{"compound": "CaCdZn2O4", "space_group": "I-42m, no. 121", "method": "Boltzmann equation in r2SCAN", "wave-like tunneling fraction of the lattice thermal conductivity at 300 K calculated with r2SCAN [%]": 2.05, "ratio of maximum to minimum directional lattice thermal conductivity at 300 K from the Boltzmann transport equation with the r2SCAN functional": 1.58, "lattice thermal conductivity along the least conductive direction at 300 K (BTE, r2SCAN) [W/m-K]": 7.14, "mean fractional phonon linewidth ⟨Γ/ω⟩ at T = 300 K from r²SCAN [%]": 1.3, "mean κ_lat at T = 300 K obtained by solving the phonon Boltzmann equation with r2SCAN force constants [W/m-K]": 9.93}
{"compound": "CaCd4O5", "space_group": "P-6m2, no. 187", "method": "DD-r2SCANH with spin-orbit coupling", "computed electronic band gap [eV]": 1.81}
{"compound": "CuAl5Se8", "space_group": "F-43m, no. 216", "method": "r2SCAN", "G [GPa]": 38, "Young modulus [GPa]": 97}
{"compound": "Pd6Si", "space_group": "Cmcm, no. 63", "system": "(111) facet", "method": "r2SCAN", "electron work function [eV]": 4.88}
{"compound": "Zr4Os2N", "space_group": "Fd-3m, no. 227", "method": "r2SCAN", "spin polarization of the current (negative for minority spin) [%]": 0.00, "lowest plasma frequency ω_p along any direction [eV]": 1.62, "largest principal plasma frequency [eV]": 1.62, "resistivity × mean free path (ρλ) [10⁻¹⁶ Ω m²]": 48.8, "ρλ figure of merit along the optimum axis [10⁻¹⁶ Ω m²]": 48.8, "ρλ figure of merit along the least favorable axis [10⁻¹⁶ Ω m²]": 48.8}
{"compound": "CdBeS2", "space_group": "I-42d, no. 122", "method": "HSE06", "computed electronic band gap [eV]": 3.57}
{"compound": "LuPdGa2", "space_group": "Cmcm, no. 63", "system": "(041) facet", "method": "r2SCAN+rVV10", "surface energy per unit area [J/m2]": 1.67}
{"compound": "KPd2O3", "space_group": "R-3m, no. 166", "system": "carriers: holes", "method": "HSE06 without spin-orbit coupling, at 300 K", "density of states effective mass of holes m_dh from HSE06 neglecting spin-orbit interaction [mₑ]": 7.04}